Simulation summary

According to r²SCAN, Ga on the Si site (Ga_{Si}) (site 1 of 2) in trigonal WMoSi₂C₄ (P3m1) (on 1 of 8 sublattice sites) has a substitution energy of 1.6 eV.